Calculated properties

crystal, space group, functional, result
TaGe, Fm-3m, PET-OMAD-S (machine-learned potential), shear modulus (Hill average) 49.23 GPa; Young's modulus (Hill average) 132.7 GPa; elastic constant C11 336.8 GPa; elastic constant C12 49.77 GPa; elastic constant C44 19.28 GPa; Poisson's ratio (Hill average) 0.348
Ga5B3N7As, P3m1, DFT-r2SCAN, density of states within about 0.4 eV of the Fermi level 0.073 states/eV per atom